{"compound": "Ta41Sb8Se8", "space_group": "P4/mmm", "method": "r2SCAN", "calculated bandgap energy [eV]": 0.00}
{"compound": "BiRhTi4Sn14O40", "space_group": "P-1", "method": "r2SCANh", "calculated bandgap energy [eV]": 1.53}
{"compound": "Rb5AuSe2", "space_group": "I4/mcm", "method": "HSE06", "calculated bandgap energy [eV]": 0.90}
{"compound": "PbF3", "space_group": "P21/m", "method": "HSE06+D3", "calculated bandgap energy [eV]": 3.39}